Computed values

3-atom Zn cluster on bare Ta-terminated θ-TaN(0001), lowest heaped or upright form by PBEsol (remark: the heaped form may be barely stable, or a saddle) -> shortest Zn-Zn distance within the cluster 2.45 Å, shortest distance to a surface Ta atom 2.64 Å, net Bader charge on the cluster -0.41 e, net Hirshfeld spin moment on the cluster 0.0 μB, adhesion energy against the free cluster frozen in this shape (positive if bound) 4.55 eV